DFT results

With r2SCAN+U+rVV10, we obtain for Br6CrLiNa2 (space group No. 146) a conduction-band effective mass parallel to the ab plane of 9.3 m_0 and an effective electron mass in the c direction of 6.5 m_0.

Calculations on CuLa2Mg4Ru (space group No. 38) with DFT (r2SCAN) yield a compression modulus of 49 GPa.